First-principles data

With LAK, we obtain for Ba2H3Br in P-3m1 a calculated smallest direct gap of 3.102 eV.
With DFT-HSE06, we obtain for Sc₄Sr₂BaO₉ in No. 166 a formation energy of -3.4 eV per atom.
With MS2, we obtain for PbRhNb in No. 216 a calculated smallest direct gap of 1.238 eV.
Calculations on AlZnBO₄ in No. 82 with DFT-HSE06 yield a volume of 10 Å³ per atom.
Calculations on RuNb₁₁ in No. 71 with DFT-PBEsol yield a density of states within about 0.4 eV of the Fermi level of 1.092 states/eV per atom, a shear modulus (Hill average) of 41.94 GPa, a Young's modulus (Hill average) of 117.4 GPa, a Poisson's ratio (Hill average) of 0.400, a longitudinal speed of sound in a polycrystal of 5.248 km/s and a transverse speed of sound in a polycrystal of 2.147 km/s.
With DFT (LDA), we obtain for GaN in P63/mmc an energy relative to the wurtzite structure of 500.8 meV/atom.
Calculations on Cs5CuSbAs in R3m with DFT-PBEsol yield a lowest optical phonon at the zone centre (negative if imaginary) of 30.19 cm⁻¹.
Calculations on AlIn₃P₃Sb in No. 160 with PET-OMAD-S (machine-learned potential) yield an elastic constant C44 of 24.31 GPa, a Poisson's ratio (Hill average) of 0.302, a Vickers hardness (empirical estimate) of 4.176 GPa, a longitudinal speed of sound in a polycrystal of 4.572 km/s, a transverse speed of sound in a polycrystal of 2.435 km/s and an elastic Debye temperature of 273.1 K.
Calculations on RhNaS₂ in No. 166 with DFT-r2SCAN yield an electron effective mass of 0.40 electron masses.
With DFT-PBEsol, we obtain for YZnIn2 in P4/mmm a volume of 22 Å³ per atom.
With SCAN+rVV10, we obtain for CoZn₃N in No. 123 (uniaxial strain ∥ [001]: +2%) a volume of 12 Å³ per atom.
Calculations on LaCuTe2 in Pmma with DFT-PBEsol yield a lowest optical phonon at the zone centre (negative if imaginary) of -38.48 cm⁻¹.